First-principles data

With r2SCAN, we obtain for the (100) surface plane of Fe$_{3}$Ni$_{2}$Pt (Pmma) (3.6 Å thick layer) an E$_{vac}$ − E$_{F}$ of 4.76 eV.